Simulation summary

Q: What does r2SCAN+rVV10, for the best-conducting or the mean polarisation give for YCo2B2 (I4/mmm) (remark: above a zero of ε1 at 2.36 eV that is too damped to count)?
A: The lowest plasmon excitation energy (polarization-averaged or polarized along the best-conducting direction) is 14.50 eV.

Q: What does r2SCAN give for Li2HgSnTe4 (lithium mercury tin telluride) (I-42m)?
A: The rigidity modulus is 11 GPa and the modulus of elasticity is 29 GPa.

Q: What does r2SCAN+rVV10 give for InAlSb2 (indium aluminum antimonide) (I-42d)?
A: The largest principal value of the r2SCAN BTE lattice thermal conductivity tensor at 300 K is 15.34 W m-1 K-1.

Task: estimate the harmonic phonons (r2SCAN+U, with PBEsol+U's Born charges) result for Mn3Cr2Si3O12 (Ia-3d).
Answer: lowest ω_opt(Γ) (r2SCAN+U, < 0 if imaginary) 97 cm^-1, average phonon frequency (r2SCAN+U) 443 cm^-1, zero-point energy (r2SCAN+U) 82.3 meV per atom, upper limit of the r²SCAN+U phonon spectrum 1014 cm^-1, RMS displacement of O along one axis at 0 K (r2SCAN+U) 0.0533 Å and r2SCAN+U mean force constant of O 290 N/m